First-principles data

When an N vacancy in a stack of amorphous HfO2 between TiN(001) electrodes (in the electrode's outer plane at interface 1, at a site bonded to 5 Ti, 8.6×10¹³ per cm²) is calculated with r2SCAN (remark: one site in one model), the shortest Ti···Ti distance across the vacancy site is 3.07 Å.